Computed values

Q: What does PBE0-D3(BJ)/SMD//B3LYP-D4 give for the aqueous cleavage of the B-N bond of B(OH)2-NHBH2 (a cluster model of boron nitride) by acid hydrolysis with H3O⁺ (3 further explicit waters, etchant at 1 mol/L, associative path) (remark: this method missed its lab check; the change with temperature is unreliable; probably too high, as the hydronium must stay beside the bond)?
A: The log10 of the Eyring rate constant per bond (s⁻¹) at 80 °C and 1 M etchant is -3.4 and the log10 of the Eyring rate constant per bond (s⁻¹) at 160 °C and 1 M etchant is -2.2.

Task: estimate the PBE0-D3(BJ)/SMD//B3LYP-D4 result for the aqueous-phase oxidation of Si(GeH3)2F-GeH3 (a model cluster for SiGe) with H2O2 at the Si-Ge bond (stepwise oxidation mechanism, 3 additional explicit waters, etchant concentration 1 mol/L) (remark: this method missed its lab check; the change with temperature is unreliable; ωB97M-V's barriers for Ge and SiGe are far above those from measured etch rates).
Answer: log10 of the Eyring rate constant per bond (s⁻¹) at 80 °C and 1 M etchant -1.1

Q: What does PBE0-D3(BJ)/SMD//B3LYP-D4 give for Si(CH3)3-OSi(CH3)3(aq) hydrolysis via Si–O scission (direct pathway with no adduct intermediate, in pure water, 3 extra water molecules treated explicitly) (remark: this method missed its lab check; the change with temperature is unreliable)?
A: The per-bond log10 TST rate (rate in s⁻¹) in water alone at T = 80 °C is -12.5 and the per-bond log10 TST rate (rate in s⁻¹) in water alone at T = 160 °C is -9.7.

Q: What does r2SCAN-D4/SMD//B3LYP-D4 give for Si–Ge bond cleavage in SiH(GeH3)F-GeH3 (a cluster model of SiGe) by OH⁻ in aqueous solution (3 additional explicit water molecules, 1 M etchant, associative mechanism) (remark: this method missed its lab check; the change with temperature is unreliable; rough, as its top isn't a saddle; ωB97M-V's barriers for Ge and SiGe are far above those from measured etch rates)?
A: The log10 of the Eyring rate constant per bond (s⁻¹) at 80 °C and 1 M etchant is 6.0.

Task: estimate the ωB97M-V/C-PCM//B3LYP-D4 result for the aqueous cleavage of the Si-O bond of Si(OH)F2-OSiH3 (a cluster model of SiO2) by HF2⁻ with NH4⁺ (3 further explicit waters, etchant at 1 mol/L, its parts already together, associative path) (remark: this method missed its lab check; the change with temperature is unreliable).
Answer: per-bond log10 TST rate (rate in s⁻¹) for 1 M preassociated etchant at T = 80 °C 5.7

Q: What does PBE0-D3(BJ)/SMD//B3LYP-D4 give for HF-mediated Si–N bond cleavage in the Si(NHSiH3)(NH2)2-NH2 cluster model of SiN_x in water (3 additional explicit water molecules, 1 M etchant, associative mechanism) (remark: this method missed its lab check; the change with temperature is unreliable; ωB97M-V's Si-N barriers are far below those from measured etch rates)?
A: The log10 of the Eyring rate constant per bond (s⁻¹) at 80 °C and 1 M etchant is 9.4.

Task: estimate the LC-ωPBE-D3(BJ)/SMD//B3LYP-D4 result for the aqueous cleavage of the Si-N bond of Si(NH2)2-NH in the ring Si(NH2)2NH(SiH2NH) (a cluster model of silicon nitride) by HF with H3O⁺ (associative route in 1 M pre-associated etchant with 3 extra explicit solvent waters) (remark: this method missed its lab check; the change with temperature is unreliable; ωB97M-V's Si-N barriers are far below those from measured etch rates).
Answer: per-bond log10 TST rate (rate in s⁻¹) for 1 M preassociated etchant at T = 80 °C 10.5

Q: What does r2SCAN-D4/SMD//B3LYP-D4 give for the Ga-P hydrolysis step in acidic wet etching of GaP (modeled by the Ga(OH)2(H2O)-PH2 cluster) with aqueous H3O⁺ (no further explicit waters, etchant at 1 mol/L, hydrolysis) (remark: this method missed its lab check; the change with temperature is unreliable; the metal has fewer neighbors than in many solids, so may react far more easily than its film; the metal may hold too few waters; with so few waters the separated reactants lie too high, so the etchant seems too reactive; ωB97M-V's barriers on metals are below measured ones)?
A: The log10 of the Eyring rate constant per bond (s⁻¹) at 80 °C and 1 M etchant is 3.1 and the log10 of the Eyring rate constant per bond (s⁻¹) at 160 °C and 1 M etchant is 4.9.